Simulation summary

Q: What does r²SCAN+U give for orthorhombic titanium oxide Ti<sub>2</sub>O<sub>3</sub> [Immm]?
A: The G is 81 GPa and the Young's modulus is 213 GPa.
Experimentally, Ti2O3 (α-Al2O3 type, R-3c) has a shear modulus of 93.92 GPa (300 K, Hill average of single-crystal constants, ultrasonic pulse).

Task: estimate the DFT-r2SCAN result for tetragonal Ba<sub>3</sub>Fe<sub>4</sub>Zn<sub>2</sub>As<sub>4</sub>P<sub>2</sub> [I4/mmm].
Answer: G 36 GPa and Young's modulus 91 GPa

Task: estimate the DFT-r2SCAN result for orthorhombic titanium manganese copper oxide Ti<sub>7</sub>Mn<sub>2</sub>Cu<sub>3</sub>O<sub>2</sub> [Imma].
Answer: G 92 GPa and Young's modulus 230 GPa

Q: What does r²SCAN+U give for La3Mg4Sb5O21 [C2]?
A: The G is 93 GPa and the Young's modulus is 233 GPa.

Task: estimate the DFT-PBEsol result for tetragonal nickel titanium nitride Ni<sub>2</sub>Ti<sub>3</sub>N<sub>3</sub> [I4/mmm].
Answer: G 148 GPa and Young's modulus 373 GPa

Task: estimate the DFT-r2SCAN result for LiTlGe7 [P-43m].
Answer: G 36 GPa and Young's modulus 88 GPa

Task: estimate the r²SCAN+U result for trigonal copper cobalt oxide Cu<sub>2</sub>Co<sub>3</sub>O<sub>5</sub> [P3m1].
Answer: G 63 GPa and Young's modulus 170 GPa